Calculations on Ga substituting for Sn in α-Sn (Fd-3m) (1 in 32) with DFT-PBEsol yield a density of states within about 0.4 eV of the Fermi energy of 0.112 states/eV per atom.

With DFT-PBEsol, we obtain for a sheet of HfSn2Te5Se a density of states within about 0.4 eV of the Fermi energy of 0.345 states/eV per atom and a ΔE_mix vs. isostructural 2D HfSn2Se6 and 2D HfSn2Te6 of -20.93 meV/atom.

Measurements on Ni (Fm-3m) find an ordered moment of 0.6 μB (fcc, for Ni, 0 K, neutron diffraction). Calculations on fcc Ni with PW91 yield a density of states within about 0.4 eV of the Fermi energy of 1.543 states/eV per atom, a degree of spin polarisation around E_F of -67.34 % and a maximum atom-resolved spin moment of 0.678 μ_B.

Calculations on the H(i)⁰ defect in VMoN2 (P-3m1) (36-atom cell) with DFT-PBEsol yield a density of states within about 0.4 eV of the Fermi energy of 0.453 states/eV per atom.

With DFT-r2SCAN, we obtain for PtPd3Ni2Si3 (Amm2) a density of states within about 0.4 eV of the Fermi energy of 0.216 states/eV per atom.

With rVV10, we obtain for the Au(Ag) defect in Li2AgSn (F-43m) (1 in 8) a density of states within about 0.4 eV of the Fermi energy of 0.257 states/eV per atom.

Calculations on hcp In (P63/mmc) with DFT-r2SCAN yield a density of states within about 0.4 eV of the Fermi energy of 0.465 states/eV per atom.

With DFT-PBEsol, we obtain for the V(In)⁰ defect in In2AlP3 (P-3m1) (24-atom cell) a density of states within about 0.4 eV of the Fermi energy of 0.521 states/eV per atom.

Calculations on ZrV2 (I4_1/amd) (under -1.2% of biaxial strain in the (001) plane) with DFT (LDA) yield a density of states within about 0.4 eV of the Fermi energy of 1.729 states/eV per atom.

Calculations on AlB2-type TaB2 (P6/mmm) with DFT-r2SCAN (remark: doubtful) yield a density of states within about 0.4 eV of the Fermi energy of 0.300 states/eV per atom.

Calculations on Nb substituting for Re in BaReO3 (Pm-3m) (12.5% Nb) with DFT-PBE yield a density of states within about 0.4 eV of the Fermi energy of 0.511 states/eV per atom.

With DFT-PBE, we obtain for the V(Cr)⁰ defect in WMo2CrN4 (P3m1) (32-atom cell) (remark: doubtful) a density of states within about 0.4 eV of the Fermi energy of 0.451 states/eV per atom.

Calculations on the P(In)⁰ defect (next to 6 P) in ordered InP0.75As0.25 (R-3m) (32-atom cell) with DFT-PBEsol yield a density of states within about 0.4 eV of the Fermi energy of 0.406 states/eV per atom.

Calculations on MoN (P6_3/mmc) with LDA (VWN) yield a density of states within about 0.4 eV of the Fermi energy of 0.404 states/eV per atom.

With DFT-PBE, we obtain for WNb3O8 (Pmmm) a density of states within about 0.4 eV of the Fermi energy of 0.474 states/eV per atom.

Calculations on a neutral O interstitial in MoSi2-type Hf2Cu (I4/mmm) (27-atom cell) with TPSS yield a density of states within about 0.4 eV of the Fermi energy of 0.584 states/eV per atom.

With DFT-PBE, we obtain for a neutral Ga interstitial in Ti2GaAs3 (P-6m2) (24-atom cell) (remark: doubtful: the cells may differ in a second way, such as a distortion that only some of them made, so their differences needn't come from the stated change) a density of states within about 0.4 eV of the Fermi energy of 0.479 states/eV per atom.

Calculations on TiNbCN (P3m1) with DFT-PBEsol yield a density of states within about 0.4 eV of the Fermi energy of 0.293 states/eV per atom.

With rev-vdW-DF2, we obtain for the Bi(Ta) defect in TaSnSe4 (P-3m1) (1 in 4) a density of states within about 0.4 eV of the Fermi energy of 0.223 states/eV per atom.

With DFT (LDA), we obtain for the Nb(Mo)⁰ defect in MoNbS2Se2 (P3m1) (24-atom cell) (remark: doubtful) a density of states within about 0.4 eV of the Fermi energy of 0.512 states/eV per atom.

With DFT-PBEsol, we obtain for C substituting for N (site 2 of 4) in TaNbN2 (Pmm2) (1 in 12) (remark: doubtful) a density of states within about 0.4 eV of the Fermi energy of 0.193 states/eV per atom.

Calculations on the In(Sb) defect in rock-salt SnSb (Fm-3m) (1 in 16) with revPBE yield a density of states within about 0.4 eV of the Fermi energy of 0.459 states/eV per atom.

Calculations on the Mg(Al) defect in Ga2AlBi3 (P3m1) (1 in 4) with DFT (LDA) yield a density of states within about 0.4 eV of the Fermi energy of 0.172 states/eV per atom.

With DFT-PBEsol, we obtain for the Al(Cu)⁰ defect in PtCuAl3 (P3m1) (30-atom cell) a density of states within about 0.4 eV of the Fermi energy of 0.251 states/eV per atom.